| Compound | Symmetry | Method | Remark | Enthalpy of formation [eV/atom] |
|---|---|---|---|---|
| HgAg2SiSTe3 | Cm, monoclinic | rev-vdW-DF2 | - | -0.1 |
| HgB2C8N8 | P-3m1, trigonal | rev-vdW-DF2 | - | 0.3 |
| Cu3W4 | P6/mmm, hexagonal | LAK | doubtful: it includes the strain energy of another functional's geometry | 0.4 |
| Ir2MoTi3 | Cmmm, orthorhombic | BLYP | - | -0.8 |
| TiGeO4 | I-4m2, tetragonal | r2SCAN+D3(BJ)-ATM | - | -2.5 |
| Pt2Sn2S6TeSe | Cm, monoclinic | vdW-DF2 | doubtful: it includes the strain energy of another functional's geometry | -0.3 |
| SnSrF6 | R-3, rhombohedral | DFT (PBEsol) | - | -3.1 |
| Na2RbBN2 | I4/mmm, tetragonal | PBEsol+D3(BJ) | - | -0.8 |